Computed values

trigonal MgCl2(0001) with a hexagonal Tc(0001) overlayer; r²SCAN+rVV10; shortest distance across 3.28 Å; interface dipole 1.10 eV
P63/mmc Hf(0001) on P-1 Mg2V2O7(001); r²SCAN+rVV10; shortest distance across 2.06 Å; interface dipole 0.29 eV
P-6m2 NbN(10-12) on Fm-3m NiO(100); r²SCAN+rVV10; shortest distance across 2.03 Å; interface dipole 0.02 eV
cubic Mg2Sn(111) with a bcc Cr(111) overlayer; r²SCAN+rVV10; shortest distance across 2.63 Å; interface dipole 0.54 eV
spinel Co3O4(100) with a cubic TaIr3(100) overlayer; r²SCAN+rVV10; shortest distance across 1.88 Å; interface dipole -0.68 eV
orthorhombic Sr3P4(100) with a pyrite-type RuSe2(100) overlayer; r²SCAN+rVV10; shortest distance across 2.30 Å
orthorhombic BaGeO3(001) with a hexagonal TaSi2(0001) overlayer; r²SCAN+rVV10; shortest distance across 1.85 Å; interface dipole 3.01 eV
cubic Ca3SnO(100) with a TiSi2(111) [Fddd] overlayer; r²SCAN+rVV10; shortest distance across 1.73 Å; interface dipole 2.54 eV
TaN(11-20) [P-62m] with a tetragonal Sn(101) overlayer; r²SCAN+rVV10; shortest distance across 2.18 Å
cubic Rb2PbCl6(111) with a rhombohedral Sb(0001) overlayer; r²SCAN+rVV10; shortest distance across 2.78 Å; interface dipole -1.75 eV
hexagonal MoSe2(0001) with a D03 Fe3Si(111) overlayer; r²SCAN+rVV10; shortest distance across 2.44 Å; interface dipole -0.43 eV
orthorhombic GeSe(100) with a tetragonal TiH2(112) overlayer; r²SCAN+rVV10; shortest distance across 2.13 Å; interface dipole -0.48 eV
SiC(110) [F-43m] with a ZrSi2-type HfGe2(010) overlayer; r²SCAN+rVV10; shortest distance across 2.05 Å; interface dipole -0.41 eV
rhombohedral NiTiO3(0001) with a rhombohedral PdCoO2(0001) overlayer; r²SCAN+rVV10; shortest distance across 2.19 Å; interface dipole 0.80 eV
P4/mmm MnPt(001) on Fm-3m MgO(100); r²SCAN+rVV10; shortest distance across 2.23 Å; interface dipole 3.08 eV
InSe(0001) [P63/mmc] with a cubic TiN(100) overlayer; r²SCAN+rVV10; shortest distance across 3.01 Å; interface dipole -1.33 eV